DFT results

Compound  Case  Functional  Remark  Result
Si2Cl6 adsorbed on bare monoclinic HfO2(001)  coverage 0.95 per nm², reacted: split into Si2Cl4 (on O) and 2 × Cl (on Hf), 2 Si-Cl bonds opened  RPBE-D3//r²SCAN+rVV10  not checked against measurements; the surface is metastable, as it has a lower form; other products may be lower  reactive chemisorption energy, gas-phase reference (negative = exothermic) -3.76 eV
dissociation of adsorbed HCHO into adsorbed CH₂ and O on CH₂CHCHCH₂-precovered Mo(110) (1.8 CH₂CHCHCH₂ per nm²)  1.12 nm² cell  RPBE//rev-vdW-DF2  the layer has a lower arrangement that the search missed; any barrier to entering the layer is left out  apparent activation barrier, referenced to the gas-phase reactant -1.09 eV
cubic GaP  Tc on Ga's site, in its lowest form at each charge  DD-r²SCAN  not checked against measurements  relaxation volume ΔV_rel of the -1 charge state, Fermi energy at the valence band edge -2.1 Å3; relaxation volume of the defect with charge -1, electron chemical potential at the CBM 0.8 Å3; sensitivity of the defect formation energy to biaxial tensile strain in the (001) plane, charge state -1, electron chemical potential at the VBM 14 meV/%; rate of change of the formation energy with uniaxial-stress tensile strain along [110], q = -1, Fermi energy at the valence band edge, lowest value over orientations -10 meV/%; formation energy change per unit tensile strain under [110] uniaxial stress, highest value over orientations, q = -1, E_F at the valence band maximum 23 meV/%
a-InZnO (In:Zn = 1:3)  15 O atoms (those within 4 Å of the defect) at an O vacancy holding one H (charge -1; as H on metal; the missing O was bonded to 1 In and 3 Zn; nearest metals Zn at 1.5 Å, Zn at 1.9 Å, In at 2.2 Å, Zn at 2.7 Å and Zn at 2.9 Å)  r2SCAN meta-GGA  not checked against measurements; a learned potential made the glass; it may ionize in a larger cell; metals trap two of the electrons, and in HSE06 such forms are almost never as stable as charge +1; without the cell's charged background, about 0.2 eV higher per unit of positive charge  average initial-state O 1s BE shift vs. the same atoms in the defect-free cell -0.10 eV